Simulation summary

PBEsol+D3(BJ) gives Rb3Te2Se (space group P3) (remark: doubtful: it includes the strain energy of another functional's geometry) an E_f of -0.80 eV atom⁻¹. DFT-LDA gives ordered ZrW0.5Mo0.5Cr (space group C2/m) (remark: doubtful: it includes the strain energy of another functional's geometry) an E_f of -0.04 eV atom⁻¹.